DFT (PBEsol) gives FeMn3B2 in #42 ((001) biaxial strain, ε = +2%) a DOS within ~0.2 eV of EF of 1.117 states/eV per atom, an elastic strain energy of 8.663 meV/atom and an average in-plane stress (tensile positive) of 8.290 GPa. rVV10 predicts that 1T-TiTe2 in P-3m1 (+1.5% uniaxial strain along [1-100], other dimensions held) has a DOS within ~0.2 eV of EF of 0.529 states/eV per atom, an avg. Fermi velocity vF of 3.542 10⁵ m/s, an elastic strain energy of 1.366 meV/atom and a uniaxial normal stress (compression negative) of 1.085 GPa. DFT (r2SCAN) predicts that MgHfZn in #107 has a DOS within ~0.2 eV of EF of 0.561 states/eV per atom, an avg. Fermi velocity vF of 4.804 10⁵ m/s, a ħω_p (directional average) of 4.433 eV, an unscreened plasma energy in the basal plane of 5.061 eV, a c-axis Drude plasma frequency of 2.779 eV and a mean ρ0 × λ over crystal directions of 13.51 10⁻¹⁶ Ω m². DFT (PBEsol) predicts that Mg2Sc6N in #225 has a DOS within ~0.2 eV of EF of 1.126 states/eV per atom, a Voigt–Reuss–Hill shear modulus of 41.90 GPa, an E_VRH of 103.6 GPa, a stiffness matrix element C11 of 97.42 GPa, a stiffness matrix element C12 of 49.69 GPa and a stiffness matrix element C44 of 61.07 GPa. PBEsol+D3(BJ)-ATM gives L10 VPt (under uniaxial strain of +2% in the [001] direction) a DOS within ~0.2 eV of EF of 0.670 states/eV per atom, an avg. Fermi velocity vF of 4.813 10⁵ m/s, an elastic strain energy of 6.324 meV/atom and a uniaxial normal stress (compression negative) of 7.766 GPa. GW (G₀W₀@PBEsol) gives CsCl-type CoGa a DOS within ~0.2 eV of EF of 0.688 states/eV per atom and an avg. Fermi velocity vF of 2.270 10⁵ m/s. DFT (PBEsol) predicts that CdGaBiTe in #160 has a DOS within ~0.2 eV of EF of 0.043 states/eV per atom, a Voigt–Reuss–Hill shear modulus of 17.70 GPa, an E_VRH of 46.43 GPa, a stiffness matrix element C11 of 66.90 GPa, a stiffness matrix element C12 of 29.17 GPa and a stiffness matrix element C13 of 24.69 GPa. DFT (PBEsol) gives AlNiP in I4/mmm a DOS within ~0.2 eV of EF of 0.380 states/eV per atom, a Voigt–Reuss–Hill shear modulus of 26.28 GPa, an E_VRH of 74.08 GPa, a stiffness matrix element C11 of 190.2 GPa, a stiffness matrix element C12 of 79.86 GPa and a stiffness matrix element C13 of 107.4 GPa. DFT (r2SCAN) predicts that MnAu4 in #87 has a DOS within ~0.2 eV of EF of 0.288 states/eV per atom, a DOS spin polarization near EF of -6.40 % and a maximum spin magnetic moment on a single atom of 4.359 μ_B. In experiments on MnAu4 (I4/m), the ordered moment is 4.15 μB (for Mn, ordered alloy). HSE12s gives Ti2Ge in #129 a DOS within ~0.2 eV of EF of 0.672 states/eV per atom. hybrid DFT (HSE06) gives Ca3GaO in #221 a DOS within ~0.2 eV of EF of 0.526 states/eV per atom. hybrid DFT (HSE06) predicts that L10 PdCd has a DOS within ~0.2 eV of EF of 0.225 states/eV per atom and an avg. Fermi velocity vF of 12.36 10⁵ m/s. DFT (PBEsol) gives CuNiSn in #131 a DOS within ~0.2 eV of EF of 0.432 states/eV per atom, a Voigt–Reuss–Hill shear modulus of 47.80 GPa, an E_VRH of 127.2 GPa, a stiffness matrix element C11 of 214.5 GPa, a stiffness matrix element C12 of 38.86 GPa and a stiffness matrix element C13 of 103.8 GPa. MS1 predicts that Ti2InZn in #123 has a DOS within ~0.2 eV of EF of 1.051 states/eV per atom and an avg. Fermi velocity vF of 2.463 10⁵ m/s. DFT (LDA) predicts that PdTe in #63 has a DOS within ~0.2 eV of EF of 0.444 states/eV per atom and an avg. Fermi velocity vF of 5.448 10⁵ m/s. DFT (LDA) predicts that Co4GaAlSn2 in Pmmm has a DOS within ~0.2 eV of EF of 0.676 states/eV per atom, a DOS spin polarization near EF of -11.75 % and a maximum spin magnetic moment on a single atom of 0.494 μ_B.